Computed values

| compound | symmetry | theory | remark | maximum zone-center phonon frequency (no LO-TO splitting) [cm-1] |
|---|---|---|---|---|
| rhombohedral CdBe6S7 (cadmium beryllium sulfide) | R3m | PET-MAD-S 1.6+D3(BJ) (machine-learned potential) | without LO-TO splitting | 666 |